- hydroxylated α-cristobalite SiO2(101) surface with a single-silanol density of 4.9 OH/nm², etch step (*O)3SiF + HCl(g) → (*O)2SiClF + *OH (HCl breaking the Si-O back bond), lateral cell area of 1.63 nm²: transition-state theory on r²SCAN+rVV10 (remark: this method missed its lab check on barriers) lg(r/s⁻¹) per free surface site at 25 °C, starting from the gas at a pressure of 1 Torr -17.5, lg(r/s⁻¹) per free surface site at 250 °C, starting from the gas at a pressure of 1 Torr -9.0, lg(r/s⁻¹) per free surface site at 600 °C, starting from the gas at a pressure of 1 Torr -4.5, log10 k (k in s⁻¹) at 25 °C, starting from the adsorbed state -15.2, log10 k (k in s⁻¹) at 250 °C, starting from the adsorbed state -3.6, log10 k (k in s⁻¹) at 600 °C, starting from the adsorbed state 2.6
- H-terminated Si(110), reaction AsH3(g) + H* → AsH2* + H2(g) (exchange with a surface group; the two bonds swap partners) at a surface Si atom, 1.25 nm² slab cell: transition-state theory on ωB97M-V//r²SCAN+rVV10 with a CCSD(T) cluster correction (remark: not checked against measurements) log rate (base 10, s⁻¹ per free site) with the gas at 1 Torr as the initial state, at 400 °C -13.9, log rate (base 10, s⁻¹ per free site) with the gas at 1 Torr as the initial state, at 600 °C -9.9, log rate (base 10, s⁻¹ per free site) with the gas at 1 Torr as the initial state, at 800 °C -7.4, log rate (base 10, s⁻¹ per free site) with the gas at 1 Torr as the initial state, at 1000 °C -5.6
- otherwise H-covered Si(001)-(2×1) with SB steps (rebonded), reaction SiH4(g) → SiH3* + H* (dissociative adsorption; SiH3 goes to the Ge atom and H to the Si atom) at two neighbouring rebonded atoms at a step's foot (bare Si and bare Ge), 4.73 nm² slab cell: transition-state theory on rev-vdW-DF2//r²SCAN+rVV10 (remark: r2SCAN+rVV10 missed its lab check on barriers) log rate (base 10, s⁻¹ per free site) with the gas at 1 Torr as the initial state, at 1000 °C 4.6, log10 k (s⁻¹) for barrier crossing from the adsorbed state, 400 °C 11.3, log10 k (s⁻¹) for barrier crossing from the adsorbed state, 600 °C 11.4, log10 k (s⁻¹) for barrier crossing from the adsorbed state, 800 °C 11.5, log10 k (s⁻¹) for barrier crossing from the adsorbed state, 1000 °C 11.6
- otherwise H-passivated Ge(001)-2×1 surface, reaction SiH4(g) → SiH3* + H* (dissociative adsorption; SiH3 goes to the Ge atom and H to the Sn atom) at the two atoms of one dimer (bare Ge and bare Sn), 2.56 nm² slab cell: transition-state theory on RPBE//r²SCAN+rVV10 (remark: r2SCAN+rVV10 missed its lab check on barriers) log rate (base 10, s⁻¹ per free site) with the gas at 1 Torr as the initial state, at 300 °C -11.9, log rate (base 10, s⁻¹ per free site) with the gas at 1 Torr as the initial state, at 400 °C -9.7, log rate (base 10, s⁻¹ per free site) with the gas at 1 Torr as the initial state, at 500 °C -8.0
- Ge(110) surface with each topmost Ge atom bonded to one H atom, etch step (*Ge)(*GeH)2GeH + HF(g) → (*Ge)(*GeH)GeHF + *GeH2 (HF breaking the Ge-Ge chain bond), periodic slab with a lateral area of 1.36 nm²: transition-state theory on RPBE//r²SCAN+rVV10 (remark: r2SCAN+rVV10 missed its lab check on barriers) log10 of the rate of passage through the TS in s⁻¹ per free site from the gas-phase reactant at 1 Torr and 25 °C -29.8, log10 of the rate of passage through the TS in s⁻¹ per free site from the gas-phase reactant at 1 Torr and 250 °C -15.6, log10 of the rate of passage through the TS in s⁻¹ per free site from the gas-phase reactant at 1 Torr and 600 °C -7.9
- 4H-SiC(0001) with hydrogen surface termination, reaction NH2(g) + H* → NH3(g) (abstraction by a radical) at a surface Si atom, periodic cell with a 0.98 nm² cross section: transition-state theory on rev-vdW-DF2//r²SCAN+rVV10 (remark: r2SCAN+rVV10 missed its lab check on barriers) lg(r/s⁻¹) per vacant site for reaction from the gas phase at 1100 °C and 1 Torr 4.7, lg(r/s⁻¹) per vacant site for reaction from the gas phase at 1350 °C and 1 Torr 4.8, lg(r/s⁻¹) per vacant site for reaction from the gas phase at 1600 °C and 1 Torr 4.8
- clean monoclinic HfO2(001) surface, etch step NF3(g) → F (on 2 Hf) + NF2 (on 1 Hf) (NF3 breaking its N-F bond), lateral cell area of 1.06 nm²: transition-state theory on rev-vdW-DF2//r²SCAN+rVV10 (remark: not checked against measurements; the surface is metastable, as it has a lower form) lg(r/s⁻¹) per free surface site at 250 °C, starting from the gas at a pressure of 1 Torr 4.3, lg(r/s⁻¹) per free surface site at 600 °C, starting from the gas at a pressure of 1 Torr 3.6
- β-Si3N4 (0001) surface with NH2 and NH densities of 6.0 and 6.0 nm⁻², respectively, reaction N-H* + WCl5 → N-WCl4* + HCl (first ligand exchange), 1.50 nm² slab cell: transition-state theory on RPBE//r²SCAN+rVV10 (remark: r2SCAN+rVV10 missed its lab check on barriers; a lower path may exist) log rate (base 10, s⁻¹ per free site) with the gas at 1 Torr as the initial state, at 400 °C -6.5